Calculated properties

vdW-DF3-opt2 run on AgZn2GaS4 (I-42m, #121) finished: harmonic mean of the directional hole effective masses = 0.426 m₀
HSE12 run on Ta5Rh (P4/mmm, #123), ε_biax = -1% in the (001) plane finished: density of states within about 0.2 eV of the Fermi energy = 0.559 states/eV per atom, strain energy = 2.957 meV per atom, mean biaxial stress (tension positive) = -2.958 GPa
GGA-PBEsol run on In2SbAs (P3m1, #156) (remark: without LO-TO splitting) finished: highest phonon wavenumber at q = 0 (without LO–TO splitting) = 203 1/cm
SevenNet-l3i5 (machine-learned potential) run on PbIrF6 (R-3, #148) finished: formation energy = -1.9 eV per atom